{"compound": "diffusion of the interstitial O along the Σ3 (112)[1-10] symmetric tilt grain boundary in CsCl-type IrAl", "method": "r²SCAN", "remark": "not checked against measurements", "energy of the defect at the boundary minus that of the same defect in bulk IrAl [eV]": -1.87}